Calculated properties

| Crystal | Space group | Case | Theory | Remark | Energy of formation [eV] |
|---|---|---|---|---|---|
| hexagonal delafossite ScCuO₂ | - | neutral antisite Cu on the Sc sublattice (Cu_{Sc}), 32-site supercell, all Δμ = 0 relative to the elemental phases | DFT (PBE) | - | 7.95 |
| zinc-blende GaSb | F-43m | neutral Ga vacancy, 32-atom cell, Sb-rich | PBE+D3 | doubtful: it includes the strain energy of another functional's geometry | 1.97 |
| MgZnW₂O₈ | P2, #3 | neutral W monovacancy (V_{W}) (site 2 of 2), 24-site supercell, all Δμ = 0 relative to the elemental phases | DFT (r2SCAN) | doubtful: it includes the strain energy of another functional's geometry | 14.17 |
| W₂Ge₃ | I4/mmm, #139 | neutral W monovacancy (V_{W}), supercell size: 25 atoms, chemical potential limit: Ge-rich | DFT (PBE) | doubtful: it includes the strain energy of another functional's geometry | 1.26 |
| IrCo₂Ni₃Al₆ | I4/mmm, #139 | neutral antisite Al on the Ni sublattice (Al_{Ni}) (14-fold site), 24-site supercell, all Δμ = 0 relative to the elemental phases | RPBE | doubtful: it includes the strain energy of another functional's geometry | 1.44 |
| InGaO3 | R3c | neutral In-on-Ga antisite, 40-atom cell, from the pure elements | PET-OMat-S+D3(BJ) (machine-learned potential) | - | 0.86 |
| Ba₃TaTi₂O₉ | P4/mmm, #123 | neutral O monovacancy (V_{O}) (site 4 of 4), 30-site supercell, all Δμ = 0 relative to the elemental phases | MACE-MPA-0 (machine-learned potential) | - | 5.98 |
| KLaTi₂O₆ | Cm, #8 | neutral Ti monovacancy (V_{Ti}) (site 2 of 2), 30-site supercell, all Δμ = 0 relative to the elemental phases | DFT (PBE) | - | 14.17 |
| PbSiC₂ | P3m1, #156 | neutral Pb monovacancy (V_{Pb}) (site 1 of 2), 32-site supercell, all Δμ = 0 relative to the elemental phases | MACE-MPA-0 (machine-learned potential) | - | -5.50 |
| Al₃N₂P | Imm2, #44 | neutral interstitial Li atom (Liᵢ), 30-site supercell, all Δμ = 0 relative to the elemental phases | PET-OMat-S (machine-learned potential) | - | 0.77 |
| WSTe | P-6m2, #187 | neutral W monovacancy (V_{W}) (next to 6 Te), 36-site supercell, all Δμ = 0 relative to the elemental phases | PBE+rVV10L | doubtful: it includes the strain energy of another functional's geometry | 2.12 |
| TaWSi₄ | Cmmm, #65 | neutral antisite Ta on the W sublattice (Ta_{W}), 36-site supercell, all Δμ = 0 relative to the elemental phases | DFT (r2SCAN) | - | -0.27 |
| Cu3N | Pm-3m | neutral Cu vacancy, 32-atom cell, Cu-rich | DFT (PBEsol) | - | 0.47 |
| Be4CuAl | Cm | neutral Be-on-Al antisite, under -4.5% of biaxial strain in the (110) plane, 36-atom cell, from the pure elements | PW91 | doubtful: it includes the strain energy of another functional's geometry | -0.19 |
| NbSSe | Pm, #6 | neutral interstitial H atom (Hᵢ), 36-site supercell, all Δμ = 0 relative to the elemental phases | PBE+D3(BJ) | doubtful: it relaxed to a cell whose proportions differ from the given one's by over 8% | -0.60 |
| beta-trisilicon tetranitride | - | neutral native N interstitial (Nᵢ), supercell size: 28 atoms, chemical potential limit: Si-rich | SCAN | doubtful: it includes the strain energy of another functional's geometry | 7.72 |